Calculated properties

compound & functional & valence band offset (BaWO$_{4}$ relative to PbTiO$_{3}$) [eV] & conduction band offset (BaWO$_{4}$ relative to PbTiO$_{3}$) [eV] \\
\hline
BaWO$_{4}$(001)/tetragonal PbTiO$_{3}$(100) heterojunction & r²SCAN+rVV10 with HSE06 band edges & -2.30 & 1.06 \\